Calculated properties

amorphous InGaZnO$_{4}$ (a-InGaZnO$_{4}$), O atom (neighbours Ga at 1.85 Å (which has 4 O), Ga at 1.95 Å (5 O), Ga at 2.14 Å (6 O), In at 2.17 Å (6 O)), defect-free quenched configuration #5, spectral broadening 1 eV, measured ZnO peak used as the energy calibration standard / r2SCAN with a full core hole (remark: such values missed their lab check; a learned potential made the glass) / onset of the O K-edge absorption (where the cross-section reaches 0.25 Mb) 532.96 eV / centroid of the O K-edge absorption (over 528 to 548 eV) 539.03 eV / peak energy of the O K-edge absorption (1st of 3 peaks) 534.6 eV / peak energy of the O K-edge absorption (2nd of 3 peaks) 536.2 eV / peak energy of the O K-edge absorption (3rd of 3 peaks) 538.9 eV